Calculated properties

Task: estimate the r²SCAN+rVV10 result for Cs6CmS4 in P63mc.
Answer: formation energy -1.44 eV atom⁻¹

Q: What does r²SCAN give for ScRe2O6 in P21/c?
A: The real part of the dielectric constant at a wavelength of 633 nm is -1.4 and the imaginary dielectric function ε_2(633 nm) is 6.9.